Computed values

m-phase ZrO2(010) film between TiN(001) contacts with 5.5 added oxygen atoms per square nanometer, added Al atom (bonded to 6 O at 1.82 to 2.08 Å; 2.0 Å into the monoclinic ZrO2(010) from the electrode's outer plane) at Al on N's site (2.0 Å into the monoclinic ZrO2(010) from the electrode's outer plane) in a stack | PBEsol ΔSCF on r²SCAN geometries (remark: atoms' shifts narrowly missed their lab check; one small model of the interface; includes a wider rearrangement of the stack; atoms move off their sites; the oxide's binding energies are probably too high) | core-level Al 2p binding energy (from the Fermi level, calibrated to one measured line): 74.64 eV
TiN(001)/a-Al2O3/TiN(001) MIM structure with 5.2 added oxygen atoms per nm², mean line of the regular Al atoms 3 to 5.5 Å from the metal in the amorphous Al2O3 in a stack | LAK ΔSCF on r²SCAN geometries (remark: one small model of the interface; the stack has a lower, rebuilt form; the oxide's binding energies are probably too high) | core-level Al 2p binding energy (from the Fermi level, calibrated to one measured line): 74.45 eV